DFT results

PET-OMat-S (machine-learned potential) predicts that AgSn (P21/m) has a min. optical phonon freq. at Γ (imag. as negative) of 47.30 cm-1.
r2SCAN predicts that CdCN2 (R-3m) (+1.5% uniaxial strain along [11-20]) has a min. optical phonon freq. at Γ (imag. as negative) of 187.8 cm-1, an average ε∞ of 4.137 and a static refractive index n(0) averaged over directions of 2.034.
r²SCAN+D3(BJ) gives BSF (#11) a min. optical phonon freq. at Γ (imag. as negative) of 87.23 cm-1.
r2SCAN predicts that MgBeZnSe3 (P3m1) (+3.6% shear strain between [1-100] and [0001]) has a min. optical phonon freq. at Γ (imag. as negative) of 46.23 cm-1, an average ε∞ of 5.351 and a static refractive index n(0) averaged over directions of 2.313.